Calculated properties

According to DFT-r2SCAN, AlInCu2Pt2Hf2 (P-4m2) has a Bader partial charge averaged over Hf sites of 1.72 e, a Bader partial charge averaged over Pt sites of -2.20 e, a Bader partial charge averaged over Cu sites of -0.48 e, a Bader partial charge averaged over In sites of 0.29 e and a Bader partial charge averaged over Al sites of 1.64 e.
At the DFT-r2SCAN level, Co5GdP3 (Pnma) shows a Bader partial charge averaged over Gd sites of 1.56 e, a Bader partial charge averaged over Co sites of 0.11 e and a Bader partial charge averaged over P sites of -0.71 e.
According to DFT-r2SCAN, Sn4Ni2Y3 (C2/m) has a Bader partial charge averaged over Y sites of 1.59 e, a Bader partial charge averaged over Ni sites of -0.61 e and a Bader partial charge averaged over Sn sites of -0.89 e.
At the r²SCAN+rVV10 level, Bi4Pd3CaSr2 (P-4m2) shows a Bader partial charge averaged over Sr sites of 1.43 e, a Bader partial charge averaged over Ca sites of 1.34 e, a Bader partial charge averaged over Pd sites of -0.75 e and a Bader partial charge averaged over Bi sites of -0.49 e.
At the DFT-r2SCAN level, hexagonal tungsten mononitride (P-6m2) shows a Bader partial charge averaged over W sites of 1.50 e and a Bader partial charge averaged over N sites of -1.50 e.
According to DFT-r2SCAN, Sn2NiSr (Cmcm) has a Bader partial charge averaged over Sr sites of 1.37 e, a Bader partial charge averaged over Ni sites of -0.61 e and a Bader partial charge averaged over Sn sites of -0.38 e.
According to r²SCAN+rVV10, Cs2CaAg2(SCN)6·2H2O (P21/c) has a Bader partial charge averaged over H sites of 0.62 e and a Bader partial charge averaged over S sites of 0.18 e.
At the r²SCAN+rVV10 level, CaNaSb (P-62m) shows a Bader partial charge averaged over Na sites of 0.77 e, a Bader partial charge averaged over Ca sites of 1.41 e and a Bader partial charge averaged over Sb sites of -2.18 e.
According to r²SCAN+rVV10, C6H6N4O4 (P-1) has a Bader partial charge averaged over C sites of 0.33 e, a Bader partial charge averaged over H sites of 0.37 e, a Bader partial charge averaged over O sites of -0.53 e and a Bader partial charge averaged over N sites of -0.51 e.
At the r²SCAN+rVV10 level, ZnTe (Pmmn) shows a Bader partial charge averaged over Zn sites of 0.60 e and a Bader partial charge averaged over Te sites of -0.60 e.
According to r²SCAN+rVV10, MoNbSe4 (P-6m2) has a Bader partial charge averaged over Nb sites of 1.50 e, a Bader partial charge averaged over Mo sites of 1.09 e and a Bader partial charge averaged over Se sites of -0.65 e.
According to DFT-r2SCAN, InAuMg4 (Pmmm) has a Bader partial charge averaged over Mg sites of 1.43 e, a Bader partial charge averaged over Au sites of -3.24 e and a Bader partial charge averaged over In sites of -2.46 e.
According to r²SCAN+rVV10, VPuCsSe4 (P21/m) has a Bader partial charge averaged over Cs sites of 0.81 e, a Bader partial charge averaged over Pu sites of 1.70 e, a Bader partial charge averaged over V sites of 1.37 e and a Bader partial charge averaged over Se sites of -0.97 e.
According to DFT-r2SCAN, AlGaBaO4 (C2) has a Bader partial charge averaged over Ba sites of 1.64 e, a Bader partial charge averaged over Ga sites of 1.92 e, a Bader partial charge averaged over Al sites of 2.56 e and a Bader partial charge averaged over O sites of -1.53 e.
At the r²SCAN+U level, Sr4CoSbO8 (Cmmm) shows a Bader partial charge averaged over Sr sites of 1.60 e, a Bader partial charge averaged over Co sites of 1.74 e, a Bader partial charge averaged over Sb sites of 3.03 e and a Bader partial charge averaged over O sites of -1.40 e.
At the DFT-r2SCAN level, GaRuZr (P-62m) shows a Bader partial charge averaged over Zr sites of 1.60 e, a Bader partial charge averaged over Ru sites of -1.03 e and a Bader partial charge averaged over Ga sites of -0.57 e.
At the r²SCAN+rVV10 level, AgY6Se4 (Cmcm) shows a Bader partial charge averaged over Ag sites of -2.48 e, a Bader partial charge averaged over Y sites of 1.52 e and a Bader partial charge averaged over Se sites of -1.66 e.
According to DFT-r2SCAN, SnTi2 (Pnma) has a Bader partial charge averaged over Ti sites of 0.78 e and a Bader partial charge averaged over Sn sites of -1.56 e.
At the DFT-r2SCAN level, AlAgSc (P63/mmc) shows a Bader partial charge averaged over Sc sites of 1.51 e, a Bader partial charge averaged over Ag sites of -2.01 e and a Bader partial charge averaged over Al sites of 0.50 e.
At the DFT-r2SCAN level, La2Ni3IrSb4 (P-4m2) shows a Bader partial charge averaged over La sites of 1.56 e, a Bader partial charge averaged over Ni sites of -0.38 e, a Bader partial charge averaged over Ir sites of -1.17 e and a Bader partial charge averaged over Sb sites of -0.20 e.
At the DFT-r2SCAN level, Al2Au12Ca5 (C2/m) shows a Bader partial charge averaged over Ca sites of 1.43 e, a Bader partial charge averaged over Au sites of -0.90 e and a Bader partial charge averaged over Al sites of 1.85 e.
According to DFT-r2SCAN, VNb5 (C2/m) has a Bader partial charge averaged over Nb sites of -0.04 e and a Bader partial charge averaged over V sites of 0.18 e.
At the r²SCAN+rVV10 level, laitakarite (Bi4Se2S) shows a Bader partial charge averaged over Bi sites of 0.61 e, a Bader partial charge averaged over Se sites of -0.72 e and a Bader partial charge averaged over S sites of -1.01 e.
According to r²SCAN+rVV10, La4SiBiTe2 (P2/m) has a Bader partial charge averaged over La sites of 1.56 e, a Bader partial charge averaged over Si sites of -1.94 e, a Bader partial charge averaged over Bi sites of -1.58 e and a Bader partial charge averaged over Te sites of -1.35 e.